When an O atom (bonded to 1 Si at 1.63 Å and 1 Ti at 1.89 Å with an angle of 103°; 3.0 Å from the defect's centre; 2.1 Å into the amorphous SiO2 from the electrode's outer plane) at C on O's site (2.7 Å into the amorphous SiO2 from the electrode's outer plane) in a stack of amorphous SiO2 sandwiched between TiN(001) electrodes with 1.7 additional O atoms/nm² is calculated with PBEsol ΔSCF on r2SCAN geometries (remark: atoms' shifts narrowly missed their lab check; one small model of the interface; atoms move off their sites; the oxide's binding energies are probably too high), the EB(O 1s) relative to EF, calibrated to one measured peak is 530.42 eV. When a surface O atom (bonded to Si, and to Si of the adsorbate; 0.9 Å below the adsorbate-free surface's top heavy atom) beside reacted SiH(NMe2)3 (split into C4H13N2Si (on O) and C2H6N (on Si)) on dehydrated a-SiO2 (strained, exposed Si sites, 1.4 free OH nm⁻²) (surface coverage 0.69 nm⁻²) is calculated with r2SCAN ΔSCF on r2SCAN+rVV10 geometries (remark: its lab check passed, but had no case like this; one small patch, and a learned potential made the glass; the surface is metastable, as it has a lower form; other products may be lower), the oxygen 1s ionisation energy referred to the adsorbate-free surface's vacuum level after calibration against a single measured line is 537.62 eV, the O 1s binding energy shift relative to the substrate peak is -0.55 eV, the initial-state O 1s chemical shift referenced to the substrate signal is -0.32 eV and the O 1s final-state shift vs. the substrate line is -0.23 eV.